* Mo on B's site in free-standing monolayer h-BN: r2SCAN+rVV10 most stable charge state for E_F at midgap 0.00 e
* Si on Se's site in free-standing monolayer InSe: r2SCAN+rVV10 most stable charge state for E_F at midgap 0.00 e
* NH3 on S's site in free-standing monolayer 2H-MoS2: dielectric-dependent range-separated hybrid r2SCAN most stable charge state for E_F at midgap 0.00 e, highest stable charge state 1 e, lowest thermodynamically stable charge state -1 e
* Mn on W's site beside an adatom of H in free-standing monolayer 2H-WSe2: HSE06 most stable charge state for E_F at midgap 0.00 e, highest stable charge state 1 e, lowest thermodynamically stable charge state -1 e